First-principles data

| formula | space group | system | theory | result | measured |
|---|---|---|---|---|---|
| PtCu$_2$Al$_2$ intermetallic | - | slab model of the (001) surface, about 13 Å thick ({110} on the underlying tetragonal axes), with Co for the outermost Cu | PBE+rVV10L | net magnetic moment 0.12 μB per atom | - |
| L10 NiCu | - | (110) surface, 7.0 Å film | GGA-PBEsol | mean distance to the nearest neighbour 2.429 Å; distance between the film's outermost nuclei 5.262 Å; shortest distance between two atoms 2.402 Å | - |
| tungsten hafnium sulfide (WHfS$_4$) | P$\bar{6}$m2 | P$_{\mathrm{S}}$ (next to 3 Hf), 25% P | r²SCAN+D3(BJ) | density of states within about 0.4 eV of the Fermi level 0.237 states/eV per atom | - |
| monoclinic aluminium niobate | - | N$_{\mathrm{O}}$ (site 2 of 4), 1 in 32 | PW91 | net spin moment of the cell 1 μB; largest spin moment on one atom 0.637 μB | - |
| ordered In$_{0.5}$Ga$_{0.5}$Se | - | freestanding sheet | GGA-PBEsol | lattice constant a 3.875 Å; lattice constant b 10.49 Å; mean distance to the nearest neighbour 2.553 Å; height between the outermost atoms 3.438 Å; mean distance from Ga to its 4 nearest neighbours 2.520 Å | - |
| titanium tantalum silicide (TiTaSi$_4$) | C2/m | - | r²SCAN | volume 14.5 Å³ per atom | - |
| potassium nickel selenide (KNi$_2$Se$_2$) | I4/mmm | (100) surface, 7.7 Å film | LDA | density of states within about 0.2 eV of the Fermi level 1.031 states/eV per atom | - |
| MgAl intermetallic | P2/m | - | LDA | density of states within about 0.4 eV of the Fermi level 0.433 states/eV per atom | - |
| Zr$_3$GeO$_8$ | I$\bar{4}$2m | neutral V$_{\mathrm{Zr}}$ (4-fold site), 24-atom cell, from the pure elements | SevenNet-0 (machine-learned potential) | formation energy 15.79 eV | - |
| silver(I) sulfide | Cmcm | (100) surface, 9.2 Å film | r²SCAN+D3(BJ)-ATM | electron affinity 3.87 eV | Ag2S (P21/c): electron affinity = 3.66 eV |
| Ge$_2$N$_2$O | Cmc2$_1$ | - | LDA | formation energy -0.81 eV per atom | - |
| lanthanum nickel silicide (LaNiSi$_2$) | Cmcm | (001) surface, 6.2 Å film | GGA-PBE | surface energy 1.33 J/m² | - |
| Ga$_2$CO | R3m | N$_{\mathrm{O}}$, 1 in 7 | r²SCAN+rVV10 | density of states within about 0.4 eV of the Fermi level 0.107 states/eV per atom | - |
| TiHfCN | R3m | neutral N$_{\mathrm{C}}$, 28-atom cell, from the pure elements | PET-OMat-S (machine-learned potential) | formation energy -1.66 eV | - |
| NaBa$_2$O$_6$Cl | Fm$\bar{3}$m | - | GGA-PBEsol | volume 13.0 Å³ per atom | - |
| zirconium titanium nitride (Zr$_2$TiN$_3$) | P$\bar{3}$m1 | Fe$_{\mathrm{Ti}}$, 1 in 4 | GGA-PBEsol | density of states within about 0.4 eV of the Fermi level 0.358 states/eV per atom; spin polarisation near the Fermi level -6.97 %; net spin moment of the cell 3.431 μB; largest spin moment on one atom 3.089 μB | - |